Simulation summary

At the DFT-r2SCAN level, LaY3Pt2 (space group Pmc21) shows a reflectance at 450 nm of 41 %, a reflectance at 550 nm of 54 %, a reflectance at 633 nm of 56 % and a reflectance at 650 nm of 55 %.
At the DFT-r2SCAN level, Mg₂TiNbN₄ (space group P2/m, monoclinic) shows a reflectance at 450 nm of 37 %, a reflectance at 550 nm of 28 %, a reflectance at 633 nm of 22 % and a reflectance at 650 nm of 20 %.